Simulation summary

orthorhombic MgAg₂TeSe₄ [Imma, no. 74] (Imma ordering, 62% unlike pairs) was studied in WC (remark: doubtful: it includes the strain energy of another functional's geometry), where its energy difference ΔE with respect to the Imma arrangement having 46% dissimilar-atom pairs equals 8.321 meV atom⁻¹.